Calculated properties

compound; symmetry; case; theory; result; expt.
cubic CuMn2Se4; Fd-3m, no. 227; neutral Mn-on-Cu antisite defect, 28-atom supercell; DFT (r2SCAN); "density of states N(E) averaged over approximately EF ± 0.4 eV 0.369 states/eV per atom; spin polarization near the Fermi level 95.59 %; net spin magnetization integrated over the cell 34 Bohr magnetons; largest local magnetic moment (spin contribution) 4.229 Bohr magnetons"; -
Pd2AgCu5; I4/mmm; neutral Ag-on-Cu antisite (next to 2 Ag, 6 Cu and 4 Pd), 32-atom cell; DFT (PBEsol); density of states N(E) averaged over approximately EF ± 0.4 eV 0.347 states/eV per atom; -
V4W3Mn; P4/mmm; -; hybrid DFT (HSE06); density of states N(E) averaged over approximately EF ± 0.4 eV 0.538 states/eV per atom; -
ThOs2; Fd-3m; neutral Th vacancy, 24-atom cell; DFT (PBEsol); density of states N(E) averaged over approximately EF ± 0.4 eV 1.001 states/eV per atom; -
tetragonal Co3MoTi4; P4/mmm, no. 123; -; DFT (r2SCAN); density of states N(E) averaged over approximately EF ± 0.4 eV 0.951 states/eV per atom; -
Ti2Ge; P4/nmm; Zr substituting for Ti (5-fold site), 1 in 16; AM05; density of states N(E) averaged over approximately EF ± 0.4 eV 0.874 states/eV per atom; -
Hf6NO; R-3; C substituting for N, 1 in 4; r2SCAN+SOC; density of states N(E) averaged over approximately EF ± 0.4 eV 0.512 states/eV per atom; -
alpha-AuTi; -; As on the Au site, 1 out of 16; hybrid DFT (HSE06); density of states N(E) averaged over approximately EF ± 0.4 eV 0.360 states/eV per atom; -
monoclinic Mo2N4TiV; P2/m, no. 10; -; DFT (PBEsol); density of states N(E) averaged over approximately EF ± 0.4 eV 0.404 states/eV per atom; -
rock-salt PPu; -; -; hybrid DFT (HSE06); "density of states N(E) averaged over approximately EF ± 0.4 eV 1.069 states/eV per atom; spin polarization near the Fermi level 96.94 %; largest local magnetic moment (spin contribution) 4.660 Bohr magnetons"; ordered moment = 0.77 μB (NaCl type, for Pu, neutron diffraction)
trigonal Ca3Ge2In3Pd; P31m, no. 157; neutral Pd-on-Ge antisite defect, 27-atom supercell; hybrid DFT (HSE06); density of states N(E) averaged over approximately EF ± 0.4 eV 0.282 states/eV per atom; -
tetragonal Ba3In4P4Sr; I4mm, no. 107; -; DFT (PBEsol); "density of states N(E) averaged over approximately EF ± 0.4 eV 0.332 states/eV per atom; modulus of rigidity (Hill average) 20.26 GPa; Young's modulus (Voigt–Reuss–Hill average) 51.09 GPa; highest phonon frequency at q = 0 for the cell used in the calculation 309.1 cm^-1; mixing enthalpy with respect to P4/nmm SrInP and P4/nmm BaInP 8.439 meV per atom; isotropic Poisson ratio (VRH) 0.261"; -